1. Cd3SnS3Se in R3m, #160: DFT (LDA) (remark: doubtful: it includes the strain energy of another functional's geometry) enthalpy of formation -0.54 eV atom⁻¹